DFT results

r2SCAN+rVV10 run on HfO₂:La (Pca2₁, 6.25% cation-site substitution, 1.56% of O sites vacant for charge balance), (001) film, equibiaxial strain +2%, one SQS realization, cell contents Hf₃₀La₂O₆₃ finished: average bond length of Hf = 2.138 angstrom, average bond length of O = 2.144 angstrom